Calculations on randomly distributed V vacancies in cubic trivanadium silicide (V3Si) (Pm-3n, cubic) (defect site fraction 6.2/100 overall, 8% on V sites, spin-polarized with FM initial guess) with GGA-PBEsol yield an rms displacement u_rms of atoms from their lattice sites of 0.10 Å and an ε₁,max over all cells, relative to the perfect crystal at equal volume, ±2 points of 0.7 %.
Calculations on randomly distributed Si vacancies in tetragonal iron disilicide (FeSi2) (P4/mmm, tetragonal) (defect site fraction 6.2/100 overall, 9% on Si sites, spin-polarized with FM initial guess) with GGA-PBEsol (remark: not fully relaxed) yield an rms displacement u_rms of atoms from their lattice sites of 0.14 Å and an ε₁,max over all cells, relative to the perfect crystal at equal volume, ±2 points of 0.3 %.
With GGA-PBEsol, we obtain for randomly distributed substitutional Ti on Ni sites in orthorhombic nickel monosilicide (NiSi) (Pnma, orthorhombic) (concentration 24% on the nickel sublattice, 12.0 per 100 sites overall) (remark: the lattice partly rebuilt itself on relaxing; a cell changed shape, which a film might not allow) an rms displacement u_rms of atoms from their lattice sites of 0.35 Å and an ε₁,max over all cells, relative to the perfect crystal at equal volume, ±2 points of 9.9 %.
Calculations on randomly distributed substitutional Mg on Ta sites in cubic tantalum (Ta) (Im-3m, cubic) (12.0 defects per 100 lattice sites) with GGA-PBEsol yield an rms displacement u_rms of atoms from their lattice sites of 0.07 Å and an ε₁,max over all cells, relative to the perfect crystal at equal volume, ±2 points of 0.3 %.